| crystal | symmetry | method | result | observed |
|---|---|---|---|---|
| BaPdInZn2 | I4mm | GGA-PBEsol | c33 76.84 GPa; c44 10.41 GPa; direction-averaged ω_p 4.458 eV; in-plane Drude plasma frequency 4.478 eV; Drude plasma energy ħω_p along the c axis 4.418 eV; mean ρ_0 × λ over crystal directions 14.53 10⁻¹⁶ Ω m² | - |
| Al2Ni4TiSc | No. 123 | PET-OMat-S (machine-learned potential) | lowest Γ-point phonon frequency excluding acoustic modes (imaginary reported as negative) 96.47 1/cm | - |
| ZrTi3 | No. 25 | GGA-PBEsol | calculated energy band gap 0.00 eV | Ti0.75Zr0.25 (alloy, α (hcp), P63/mmc): band gap 0 eV (a metal, no gap) |
| Y2SSe2 | No. 12 | HSE | calculated minimum direct band gap 2.702 eV | - |